Compound & Symmetry & Method & Longitudinal sound speed in the polycrystalline material [km/s] & Transverse wave speed c$_{T}$ in a polycrystalline solid [km/s] & Θ$_{D}$ (elastic) [K] \\
\hline
Cs$_{3}$OI & Pm$\bar{3}$m, no. 221 & SevenNet-0 (machine-learned potential) & 2.331 & 1.286 & 123.1 \\
Cu$_{2}$GaAlSeS$_{3}$ & P1, no. 1 & GGA-PBEsol & 5.484 & 2.836 & 354.8 \\
CoSnSi & F$\bar{4}$3m, no. 216 & MACE-MPA-0 (machine-learned potential) & 5.164 & 2.351 & 312.1 \\
HfFeIrAl & F$\bar{4}$3m, no. 216 & MACE-MPA-0 (machine-learned potential) & 4.937 & 2.757 & 372.4 \\